## c-Si, (Li_i + Au_Si) complex, q = -2, C3v
PBEsol at r2SCAN's lattice results
d(Li–Au) at the defect (64-atom host supercell, 1 k-point): 2.418 angstrom